DFT results

Crystal, Space group, Case, Functional, Remark, Largest magnetic moment on any atom after rigid separation by 1.4 Å [Bohr magnetons], Largest magnetic moment on any atom after rigid separation by 1.9 Å [Bohr magnetons], Largest magnetic moment on any atom after rigid separation by 2.6 Å [Bohr magnetons], Largest magnetic moment on any atom after rigid separation by 3.6 Å [Bohr magnetons], "Largest local moment μ_max in the unrelaxed, widely separated halves [Bohr magnetons]"
Ti2AlC, P63/mmc, "cleavage on the (11-20) plane, MAX-phase structure, cut between atomic planes 1.53 Å apart, with Ti, Al and C outermost on both sides", r²SCAN, r2SCAN probably overstates the clean faces' magnetism, 0.29, 0.38, 0.43, 0.46, 0.47